Simulation summary

Calculations on ordered SnS₁.₅Se₀.₅ (space group No. 6) (+3% biaxial strain in the (100) plane) with PBE+D3 yield an orientationally averaged effective hole mass (harmonic average) of 0.507 mₑ.

Calculations on Nb (space group Im-3m) with PBEsol yield an average DOS within approximately ±0.2 eV of the Fermi level of 1.495 states/eV per atom, a Fermi-surface average of vF of 5.671 10⁵ m/s, a G_Hill of 28.86 GPa, a polycrystalline Young's modulus (Hill) of 82.34 GPa, a stiffness matrix element C11 of 264.3 GPa and a stiffness matrix element C12 of 148.1 GPa. Experimentally, it has a shear modulus of 37.5 GPa (bcc, polycrystal, 298 K, commercial purity), a Young's modulus of 105 GPa (bcc), a C11 of 247.4 GPa (bcc, single crystal, ultrasonic) and a C12 of 139 GPa (bcc, single crystal).

Calculations on HfGeSi₂O₈ (space group No. 5) with PBEsol yield a heat of formation of -2.67 eV per atom.

Calculations on cadmium chloride (space group No. 166) (+2% biaxial strain in the (0001) plane) with r²SCAN+D3(BJ)-ATM yield a lowest zone-centre optic mode frequency (negative when imaginary) of 133.7 cm⁻¹, a mean electronic dielectric constant ε∞ of 3.231, an orientationally averaged refractive index in the long-wavelength limit of 1.797 and a birefringence (ne − no) of -0.164. In experiments on unstrained CdCl2 (R-3m), the refractive index is 1.714 (at 589 nm, least principal value).

Calculations on ordered Ba₀.₅Sr₀.₅Hf₀.₅Ti₀.₅O₃ (space group No. 216) with PBE yield an electron effective mass of 0.63 mₑ.

With LDA, we obtain for tetragonal lead titanate (space group No. 99) a heat of formation of -2.59 eV per atom. As measured, it has a formation enthalpy of -1145.2 kJ/mol (tetragonal, 298 K).

With GW (G0W0@PBE), we obtain for Ti₂SiO₆ (space group No. 5) a calculated lowest direct bandgap of 6.345 eV.

Calculations on tin disulfide (space group No. 122) (+2.4% biaxial strain in the (001) plane) with PBE yield an E(ε) − E(0) of 0.950 meV atom⁻¹ and an average in-plane stress (tensile positive) of 0.208 GPa.

With PET-OMat-S (machine-learned potential), we obtain for TiWGe2Si2 (space group Amm2) a V/N of 14.8 Å³ per atom.

With PBE0@PBE, we obtain for MgZn₅O₆ (space group No. 157) a calculated lowest direct bandgap of 3.609 eV.

With HSEsol, we obtain for AlInPSb (space group Pmm2) a calculated E_gap of 0.87 eV.

With HSE06@PBE, we obtain for a sheet of Zr₃Se₄S₂ a valence band maximum below the vacuum level of 6.21 eV.